Q: What does r2SCAN give for TiNbB2 (space group Cmcm)?
A: The net magnetization is 0.00 μB/atom.

Task: estimate the r2SCAN result for Na3RhAu2Sn3 (space group P-62m).
Answer: net magnetization 0.00 μB/atom

Task: estimate the r2SCANh result for MgHf(BO$_3$)$_2$ (space group R$\bar{3}$, #148).
Answer: net magnetization 0.00 μB/atom

Task: estimate the r2SCAN result for Be$_2$GaSi$_2$N$_5$ (space group C222$_1$, #20).
Answer: net magnetization 0.00 μB/atom

Task: estimate the r2SCAN+rVV10 result for GaAl$_4$N$_5$ (space group P2$_1$, #4).
Answer: net magnetization 0.00 μB/atom

Task: estimate the r2SCAN+rVV10 result for Rb2Ba4O5 (space group P-3m1).
Answer: net magnetization 0.00 μB/atom

Q: What does r2SCAN give for Zr$_3$WReOsSi$_3$ (space group Pm, #6)?
A: The net magnetization is 0.00 μB/atom.

Q: What does r2SCAN give for Li3La3Ni2Ge (space group P-62m)?
A: The net magnetization is 0.00 μB/atom.

Q: What does r2SCAN give for HgPt$_4$Te$_3$ (space group Pm, #6)?
A: The net magnetization is 0.00 μB/atom.

Q: What does HSE06 give for Lu2Si2O7 (space group Fd-3m)?
A: The net magnetization is 0.00 μB/atom.

Q: What does r2SCAN give for Y$_3$Bi$_{13}$O$_{24}$ (space group R3, #146)?
A: The net magnetization is 0.00 μB/atom.

Task: estimate the r2SCAN result for Lu$_{12}$Zr$_{11}$PO$_{41}$N (space group P1, #1).
Answer: net magnetization 0.00 μB/atom

Q: What does r2SCAN+D4 give for Bi$_3$Mo$_4$Sb$_3$Te$_8$ (space group P3, #143)?
A: The net magnetization is 0.00 μB/atom.

Q: What does r2SCAN give for Tl$_2$La$_4$O$_4$Te$_3$ (space group I4/mmm, #139)?
A: The net magnetization is 0.00 μB/atom.

Task: estimate the r2SCAN result for SnGe2Si (space group C2/c).
Answer: net magnetization 0.00 μB/atom

Task: estimate the r2SCAN result for Sr$_5$Si$_2$N$_6$ (space group C2/c, #15).
Answer: net magnetization 0.00 μB/atom